{"compound": "orthorhombic Te1 Ti1", "space_group": "Pnma, orthorhombic", "system": "(1 0 0) surface plane, 10.1 Å film", "method": "HSE06", "work function [eV]": 4.6}
{"compound": "orthorhombic Mo2 Pt1 Ti3", "space_group": "Cmmm, orthorhombic", "system": "(0 1 0) surface plane, 13.2 Å film", "method": "HSE06", "remark": "doubtful: it includes the strain energy of another functional's geometry", "surface energy [J/m2]": 2.4}
{"compound": "Mo6Ag", "space_group": "Fmmm", "method": "EAM (force field)", "min. optical phonon freq. at Γ (imag. as negative) [cm⁻¹]": 52.77}
{"compound": "trigonal O6 Pt1 Sr1 Te1", "space_group": "P312, trigonal", "method": "HSE06", "lattice constant a [angstrom]": 5.209, "cell length c [angstrom]": 5.414, "density [g cm⁻³]": 6.607, "average distance from each atom to its closest neighbor [angstrom]": 2.007, "smallest interatomic separation [angstrom]": 1.934}
{"compound": "HfTi4N5", "space_group": "I4/mmm", "system": "(110) surface, 6.4 Å film", "method": "PBEsol", "work function [eV]": 2.8}
{"compound": "orthorhombic Ge6 Mo1 Zr2", "space_group": "C222, orthorhombic", "system": "(0 0 1) surface plane, 6.9 Å film", "method": "PBEsol", "remark": "doubtful", "electronic density of states near the Fermi level (within about 0.2 eV) [states/eV per atom]": 0.655}
{"compound": "Ti3SiO8", "space_group": "Cm", "system": "neutral Ti vacancy (5-fold site), 36-atom cell, from the pure elements", "method": "vdW-DF-C09", "remark": "doubtful: it includes the strain energy of another functional's geometry", "E_f [eV]": 15.1}
{"compound": "cubic Mg1 Sc2 Zn1", "space_group": "Fm-3m, cubic", "system": "(1 1 0) surface plane, 7.3 Å film", "method": "PBEsol", "electronic density of states near the Fermi level (within about 0.2 eV) [states/eV per atom]": 1.325}
{"compound": "α-MgAgSb", "system": "Au on the Ag site (9-fold site), 1 in 8", "method": "r²SCAN", "lattice constant a [angstrom]": 9.175, "cell length c [angstrom]": 12.76, "⟨d⟩ from the doped site to its 9 NNs [angstrom]": 2.861, "volume change per atom [%]": -0.204}
{"compound": "Cr3Si-type Nb3Al", "system": "As on the Nb site, 1 in 24", "method": "PBEsol", "electronic density of states near the Fermi level (within about 0.4 eV) [states/eV per atom]": 1.032}
{"compound": "PbB2ZrO6", "space_group": "R-3", "system": "Bi substituting for Pb, 1 in 7", "method": "HSE06", "computed max. energy gap near EF [eV]": 3.666, "net spin magnetic moment per cell [μB]": 1, "largest on-site spin moment [μB]": 0.472}
{"compound": "hexagonal Al1 Co1 Ti1", "space_group": "P-62m, hexagonal", "method": "r²SCAN", "formation energy from the elements [eV atom⁻¹]": -0.5}
{"compound": "MgBe2Zn2S5", "space_group": "R3m", "system": "Ga substituting for Zn (site 2 of 2), 1 in 6", "method": "r2SCAN+D4", "computed max. energy gap near EF [eV]": 2.410, "computed energy of the lowest unoccupied state relative to the highest occupied state [eV]": 0.222}
{"compound": "tetragonal As2 Ga2 In1 Sb1", "space_group": "I-4m2, tetragonal", "system": "(1 0 0) surface plane, 10.5 Å film", "method": "HSE12", "ionisation energy [eV]": 5.1}
{"compound": "orthorhombic B1 Ni2", "space_group": "Pnma, orthorhombic", "experiment": "B1 Ni2 (tetragonal, I4/mcm): formation enthalpy -0.22 eV/atom (298 K)", "method": "optB86b-vdW", "remark": "doubtful: it includes the strain energy of another functional's geometry", "formation energy from the elements [eV atom⁻¹]": -0.3}
{"compound": "rhombohedral Cd1 Se3 Te1 Zn3", "space_group": "R3m, rhombohedral", "system": "neutral missing Zn atom, 32-atom cell", "method": "r²SCAN", "mean radial displacement of the defect's first coordination shell (positive outward) [angstrom]": -0.095, "largest host-atom relaxation distance [angstrom]": 0.316}
{"compound": "FeCo2NiSe6", "space_group": "R3", "system": "neutral Se vacancy (site 2 of 2), 30-atom cell", "method": "r²SCAN", "electronic density of states near the Fermi level (within about 0.4 eV) [states/eV per atom]": 0.515, "spin polarization around the Fermi energy [%]": 7.84, "net spin magnetic moment per cell [μB]": 10.63, "largest on-site spin moment [μB]": 2.783}
{"compound": "orthorhombic Ge1 In1 La2", "space_group": "Amm2, orthorhombic", "method": "HSE12s", "electronic density of states near the Fermi level (within about 0.4 eV) [states/eV per atom]": 0.715}
{"compound": "NaCl-type InAs", "method": "PBEsol", "electronic density of states near the Fermi level (within about 0.2 eV) [states/eV per atom]": 0.567, "average electron speed at the Fermi level [10⁵ m/s]": 8.502}
{"compound": "tetragonal Co2 Ga1 Y2", "space_group": "P4/mbm, tetragonal", "method": "HSE06", "electronic density of states near the Fermi level (within about 0.4 eV) [states/eV per atom]": 0.492, "spin polarization around the Fermi energy [%]": -17.34, "largest on-site spin moment [μB]": 1.628}
{"compound": "rhombohedral La8 P3 Se5", "space_group": "R-3m, rhombohedral", "system": "neutral missing Se atom (site 3 of 3), 32-atom cell, from the pure elements", "method": "PBEsol", "E_f [eV]": 4.6}
{"compound": "orthorhombic Ir5 Ta3", "space_group": "Cmmm, orthorhombic", "system": "neutral missing Ir atom (site 2 of 3), 32-atom cell, Ir-rich", "method": "HSE06", "remark": "doubtful: it includes the strain energy of another functional's geometry", "E_f [eV]": 3.4}
{"compound": "hexagonal Ca2 Ga3 Ru1", "space_group": "P63/mmc, hexagonal", "system": "(10-10) surface plane, 9.5 Å film", "method": "r²SCAN", "surface energy [J/m2]": 0.9}
{"compound": "zircon TbVO4", "system": "(1 0 0) surface plane, 10.7 Å film", "method": "PBEsol", "average distance from each atom to its closest neighbor [angstrom]": 1.799, "film thickness t from the outermost nuclear positions [angstrom]": 9.644, "smallest interatomic separation [angstrom]": 1.662}
{"compound": "tetragonal As1 Gd1 O1 Zn1", "space_group": "P4/nmm, tetragonal", "method": "PBEsol", "total magnetic moment per atom [μB/atom]": 1.8}
{"compound": "triclinic Al3 Cu3 Pt4", "space_group": "P1, triclinic", "system": "neutral missing Pt atom (next to 3 Al, 5 Cu and 3 Pt), 30-atom cell", "method": "HISS", "electronic density of states near the Fermi level (within about 0.4 eV) [states/eV per atom]": 0.281}
{"compound": "ZrS2", "space_group": "Fd-3m", "method": "LDA", "volume per atom [Å^3/atom]": 22}
{"compound": "tetragonal Cr5 V4", "space_group": "I4/mmm, tetragonal", "method": "LDA", "electronic density of states near the Fermi level (within about 0.2 eV) [states/eV per atom]": 0.732}
{"compound": "tetragonal Mg2 Pd1", "space_group": "I41/amd, tetragonal", "system": "neutral missing Mg atom (6-fold site), 48-atom cell", "method": "PBEsol", "electronic density of states near the Fermi level (within about 0.4 eV) [states/eV per atom]": 0.391}
{"compound": "BaSrCo4P8", "space_group": "P4/mmm", "method": "PBEsol+DMFT", "long-time d-shell moment in the paramagnet (maximum over sites) [μB]": 0.182, "max. d-shell μ_inst [μB]": 1.355, "effective mass enhancement": 1.274}
{"compound": "Pd6 Y1 Zn5", "system": "thin film exposing the (010) face, about 12 Å thick ({110} on the underlying tetragonal axes), with Li for the outermost Pd", "method": "PBEsol", "average distance from each atom to its closest neighbor [angstrom]": 2.646, "vertical distance between the top and bottom atoms [angstrom]": 11.35, "nearest-neighbour distance from a substitution site to the rest of the slab [angstrom]": 2.745}
{"compound": "Mg5ZnGeO8", "space_group": "Immm", "method": "SCAN+rVV10", "volume per atom [Å^3/atom]": 10}